Simulation summary

Within r2SCAN+SOC, Rb$_2$NbBr$_2$I$_4$ (space group C2/m, No. 12) (remark: doubtful: it includes the strain energy of another functional's geometry) is found to have a ΔH$_f$ of -1.4 eV atom⁻¹. Ba$_2$VSeS$_3$ (space group P2$_1$, No. 4) was studied in DFT-PBEsol, where its DOS within ~0.4 eV of E$_F$ equals 0.416 states/eV per atom, its spin polarization around the Fermi energy equals 87.64 %, its maximum local spin moment equals 0.904 μ_B and its energy relative to the composition-weighted average of Ba$_2$VS$_4$ and Ba$_2$VSe$_4$ in their P21/m forms equals 8.036 meV atom⁻¹. PdSnSe$_3$ (space group P2$_1$/m, No. 11) was studied in rVV10, where its ΔH$_f$ equals -0.3 eV atom⁻¹. A neutral zirconium vacancy defect in ZrIr$_2$In (space group P4/mmm, No. 123) (periodic cell with 32 atoms) was studied in DFT-HSE06, where its DOS within ~0.4 eV of E$_F$ equals 0.294 states/eV per atom. Within DFT-PBEsol, Ga$_7$As$_5$Sb$_2$ (space group Imm2, No. 44) is found to have a calculated HOMO-LUMO gap of 0.000 eV. Within DFT-HSE06, a CaCo$_4$As$_2$(001) slab (space group P4$_2$/mnm, No. 136) (9.0 Å thick film) (remark: doubtful: the cells may be in different spin or electronic states, so their differences needn't come from the stated change) is found to have a total magnetic moment per atom of 1.1 μB per atom. Ba$_4$LiAg$_3$Hf$_2$S$_{10}$ (space group P1, No. 1) was studied in DFT-r2SCAN, where its average electron effective mass equals 0.56 m_0. Within DFT (LDA), a cadmium-on-gold substitution in Pd$_2$AuIn (space group P4/mmm, No. 123) (substituted fraction x = 1/8) (remark: doubtful: it includes the strain energy of another functional's geometry) is found to have a substitution energy E$_{sub}$ of -0.1 eV.